Within DFT (r2SCAN), Sc3Sn (P63/mmc) is found to have a lowest formation energy of an A_B + B_A antisite defect pair of 2.12 eV.

Ru2NbAl (Fm-3m) was studied in DFT (r2SCAN), where its lowest formation energy of an A_B + B_A antisite defect pair equals 1.15 eV.

CaAuBi (No. 216) was studied in r2SCAN+rVV10 (remark: another defect is cheaper), where its lowest formation energy of an A_B + B_A antisite defect pair equals 3.64 eV.

spinel MgSc2Se4 (Fd-3m) was studied in DFT (r2SCAN), where its lowest formation energy of an A_B + B_A antisite defect pair equals 1.02 eV.

orthorhombic MnCoSi (Pnma) was studied in DFT (r2SCAN), where its lowest formation energy of an A_B + B_A antisite defect pair equals 1.38 eV.

Within DFT (r2SCAN), NdNiSb (No. 216) (remark: another defect is cheaper) is found to have a lowest formation energy of an A_B + B_A antisite defect pair of 6.76 eV.

Within r2SCAN+U, CaSn(BO3)2 (No. 148) is found to have a lowest formation energy of an A_B + B_A antisite defect pair of 2.81 eV.

CoGa2O4 (cobalt gallate) (No. 227) (elements: metals) was studied in r2SCANh, where its lowest formation energy of an A_B + B_A antisite defect pair equals 0.34 eV.

CaAl2C2 (No. 164) was studied in DFT (r2SCAN), where its lowest formation energy of an A_B + B_A antisite defect pair equals 5.55 eV.

chalcopyrite cadmium silicon phosphide was studied in hybrid DFT (HSE06), where its lowest formation energy of an A_B + B_A antisite defect pair equals 2.23 eV.

W2Si (No. 140) was studied in DFT (r2SCAN), where its lowest formation energy of an A_B + B_A antisite defect pair equals 3.99 eV.

La5AgTe4 (No. 71) was studied in DFT (r2SCAN), where its lowest formation energy of an A_B + B_A antisite defect pair equals -0.13 eV.